Simulation summary

Crystal & Symmetry & System & Method & Remark & Result \\
\hline
Mg2InO4 & Cm & - & r2SCAN meta-GGA & the magnetic order is undecided & magnetic moment 0.02 μB/atom \\
Ti-Ag compound TiAg$_2$ & P6/mmm & - & optB86b-vdW & - & volume 16.8 Å³/atom \\
Cd$_3$IrO$_6$ (cadmium iridium oxide) & P$\bar{3}$1c & - & r2SCAN meta-GGA & - & volume 13.4 Å³/atom \\
Ni2ZrGe & P63/mmc & - & the RPA on formation and cohesion (on r2SCAN's orbitals) & - & RPA atomization energy per atom 5.20 eV/atom \\
HfTi$_2$CdC$_2$ (hafnium titanium cadmium carbide) & P6$_3$/mmc & - & r2SCAN meta-GGA & - & magnetic moment 0.00 μB/atom \\
Co-Ga compound Co$_3$Ga$_2$ & I4/mmm & - & r2SCAN meta-GGA & - & volume 11.7 Å³/atom \\
perovskite SrIrO$_3$ & - & - & r2SCAN meta-GGA & - & O$_2$ uptake by weight in the first reaction step 1.2 % \\
BiRuTaO$_7$ (bismuth ruthenium tantalum oxide) & Pnma & - & r2SCAN+rVV10 & - & E$_{form}$ -1.83 eV/atom \\
Cl4 Rb2 S1 & I4/mmm & - & r2SCAN+rVV10 & - & density 2.61 g/cm^3; energy relative to competing phases 67 meV/atom; atomisation energy per atom 2.83 eV/atom \\
GaCrMoTe4 & R3m & - & r2SCAN+rVV10 & - & calculated minimum direct energy gap 0.26 eV \\
Sr2BiAlO5 & Pc & - & r2SCAN meta-GGA & - & E$_{form}$ -2.67 eV/atom \\
RuAl$_2$Si (ruthenium aluminum silicide) & R3m & - & r2SCAN meta-GGA & - & volume 15.2 Å³/atom \\
MnRuSb$_2$ (manganese ruthenium antimonide) & P$\bar{3}$m1 & - & r2SCAN+rVV10 & - & volume 19.9 Å³/atom \\
CsCl-type TiBe & - & - & DFT (PBEsol) & - & calculated bandgap 0.00 eV \\
Li2CaNiS3 & R3m & - & r2SCAN meta-GGA & - & density 2.93 g/cm^3; energy relative to competing phases 98 meV/atom; atomisation energy per atom 4.07 eV/atom \\
Mn$_2$PtTe (manganese platinum telluride) & I4/mmm & (001) surface plane & r2SCAN+rVV10 & - & work function Φ 4.98 eV \\
Sr$_2$Ga$_3$Si$_4$ (strontium gallium silicide) & Ibam & - & r2SCAN meta-GGA & - & density 4.20 g/cm^3; energy relative to competing phases 101 meV/atom; atomisation energy per atom 3.72 eV/atom; density of states at the Fermi level 0.22 per eV per atom \\
CsFeO$_2$ (cesium iron oxide) & P2$_1$3 & - & HSE06 hybrid DFT & - & magnetic moment 0.00 μB/atom \\
K3 Mo2 Nb2 O12 Sr1 & C2/c & - & r2SCAN meta-GGA & - & E$_{form}$ -2.62 eV/atom \\
A15 Nb$_3$Cr & - & - & r2SCAN meta-GGA & - & volume 17.2 Å³/atom \\
Cu2 Ge1 S6 Sb2 & P$\bar{4}$2m & - & HSE06 hybrid DFT & - & calculated minimum direct energy gap 1.74 eV; calculated band gap with SOC 1.69 eV \\
NaAgPdSe2 & Cmc21 & - & r2SCAN+rVV10 & - & magnetic moment 0.00 μB/atom \\
AlBO3 & C2/m & - & HSE06 hybrid DFT & - & calculated bandgap 8.04 eV \\
TmCrGe & I4/mmm & - & r2SCAN meta-GGA & 4f moments left out & magnetic moment 0.00 μB/atom \\
calcium selenate & Imma & - & r2SCAN meta-GGA & - & volume 13.8 Å³/atom \\
LiMn7Se8 & Fm-3m & - & r2SCAN meta-GGA & - & volume 19.7 Å³/atom \\
YAuO$_2$ (yttrium gold oxide) & R$\bar{3}$m & - & r2SCAN meta-GGA & - & magnetic moment 0.00 μB/atom \\
Co13Ga3 & Amm2 & - & r2SCAN meta-GGA & - & calculated bandgap 0.00 eV \\
B2 MnZn & - & (110) surface plane & r2SCAN meta-GGA & - & work function Φ 4.57 eV \\
Cd1 Cl3 I2 & P$\bar{1}$ & - & r2SCAN+rVV10 & - & volume 32.1 Å³/atom \\
Th$_5$CdAs$_4$ (thorium cadmium arsenide) & I4/m & - & r2SCAN+rVV10 & - & E$_{form}$ -1.23 eV/atom \\
Ge1 S4 V2 & Fd$\bar{3}$m & (110) surface plane & r2SCAN meta-GGA & - & work function Φ 5.40 eV \\